Simulation summary

1. stack of α-In2Se3-type Ga2Se3 (fourfold side down), α-In2Se3-type Ga2Se3 (fourfold side down) and α-In2Se3-type Ga2Se3 (fourfold side up) (bottom to top) in AbBcA BcCaB CbAaC stacking, site letters run upward through the stack, cations lowercase and anions uppercase: r²SCAN+rVV10 (remark: not checked against measurements) Ev relative to the top-surface vacuum level (maximum at k = 0.32 × ΓM from Γ) -5.036 eV, layer-projected weight of the valence band maximum (VBM) on layer 1 from the bottom 0.00 %, layer-projected weight of the valence band maximum (VBM) on layer 2 from the bottom 71 %, layer-projected weight of the valence band maximum (VBM) on layer 3 from the bottom 29 %, CB edge position (M point) vs. top vacuum level -4.754 eV, CBM weight on layer 1 from the bottom 97 %
2. tetragonal zirconia, Mg_{Zr}: r²SCAN with HSE06 band edges (remark: a further charge may be stable) maximum stable charge state, q_max 2 e, lowest thermodynamically stable charge state -2 e
3. InGaZnO₄ with an amorphous structure, O atom (bonded to 1 In, 1 Ga and 1 Zn; 3.65 Å from the defect) at an O vacancy (charge 0; the missing O was bonded to 1 In, 1 Ga and 2 Zn; nearest metals Ga at 1.7 Å, Zn at 1.8 Å, Zn at 2.3 Å, In at 2.4 Å and Zn at 3.2 Å): DFT (r2SCAN) (remark: not checked against measurements; a learned potential made the glass; with the core hole its sign may differ) O 1s XPS binding energy shift (initial-state approximation) referenced to the mean of all O sites in the defect-free film -0.92 eV, O 1s BE shift (initial state only, same atom, defective minus pristine) -0.22 eV
4. the gas-phase dissociative electron attachment e⁻ + BiMe3 → BiMe2 + CH3⁻: ωB97M-V//ωB97X-D3(BJ) (remark: not checked against measurements) 0 K thermochemical limit for the reaction 2.12 eV
5. gaseous Ru(dmpd)2, name: bis(2,4-dimethylpentadienyl)ruthenium: ωB97X-D3(BJ) Hirshfeld charge on Ru 0.38 e, Hirshfeld charge on each 2,4-dimethylpentadienyl ligand -0.19 e
6. platinum dialuminide (Fm3̄m), fluorite structure, uniaxial tension along [100], all other stress components relaxed: DFT-PBEsol (remark: past the first instability in r2SCAN) true tensile stress at 10% strain 7.79 GPa, true tensile stress at 12.5% strain 9.42 GPa, true tensile stress at 15% strain 11.4 GPa, true tensile stress at 17.5% strain 13.3 GPa, true tensile stress at 20% strain 15.5 GPa, true tensile stress at 22.5% strain 17.9 GPa
7. LaIr₅ (P6/mmm), DFT-r2SCAN optimised crystal structure: HSE06 + Boltzmann transport with a constant relaxation time (remark: the same calculation in r2SCAN missed its lab check on Hall coefficients for a constant mean free path) weak-field ordinary Hall coefficient at 295 K with the magnetic field along the a axis 1.55 ×10⁻¹⁰ m³/C, low-field ordinary RH (295 K, H ∥ c) 2.76 ×10⁻¹⁰ m³/C, direction-averaged initial slope dρ_H/dB of the ordinary Hall resistivity at 295 K (negative if electron-like) 1.95 ×10⁻¹⁰ m³/C
8. a shorted capacitor of wurtzite GaN (0001) between Ag(111) electrodes, 8 cation planes thick, fcc Ag strained to fit the film, abrupt single-domain model, planes counted from the interface that the polarization points away from: r²SCAN+rVV10 (remark: not checked against measurements) local density of states at the Fermi energy in cation plane 1 0.013 per eV per cation, local density of states at the Fermi energy in cation plane 2 0.0030 per eV per cation, local density of states at the Fermi energy in cation plane 3 0.00056 per eV per cation, local density of states at the Fermi energy in cation plane 4 0.00018 per eV per cation, local density of states at the Fermi energy in cation plane 5 0.00054 per eV per cation, local density of states at the Fermi energy in cation plane 6 0.0026 per eV per cation
9. H/4H-SiC(0001) (1 ML, Si on-top sites), band of the symmetric Si-C stretch of CH3 bonded to Si (one mode per cell) at the reacting site after the step Si-H* + SiMe3(NMe2) → Si-SiMe3* + HNMe2, in-plane cell area of 1.0 nm²: r²SCAN+rVV10 (remark: not checked against measurements; the product may have lower forms) IR band intensity per simulation cell (electric field along the surface normal) 2.4 km/mol
10. gas-phase reaction SiH2(NEt2)2 + NH3 → SiH(NH2)(NEt2)2 + H2: r²SCAN-D4//PBE0-D3(BJ) (remark: not checked against measurements; the barrier from the reactants' complex may be much higher) single-step enthalpy of the transition state relative to separated reactants at 298 K 122.6 kJ mol⁻¹
11. GaAs (F-43m), ordered alloy with Be on 1 of 8 Ga sites, neutral Ga7BeAs8 cell of symmetry F-43m, in tension along [111], other stresses relaxed: DFT (r2SCAN) transverse strain along [11̄0] at 13.1% tensile strain -1.9 %, transverse strain along [11̄0] at 13.7% tensile strain -1.9 %, transverse strain along [11̄0] at 15% tensile strain -1.9 %, transverse strain along [11̄0] at 17.5% tensile strain -1.9 %
12. Co–La pair (neutral atoms, isolated), most stable electronic state found within the spin-unrestricted approach: scalar-relativistic Hartree-Fock (remark: unlike r2SCAN's) net number of unpaired spins at a separation of 0.3 Å 2, net number of unpaired spins at a separation of 0.4 Å 2, net number of unpaired spins at a separation of 0.6 Å 2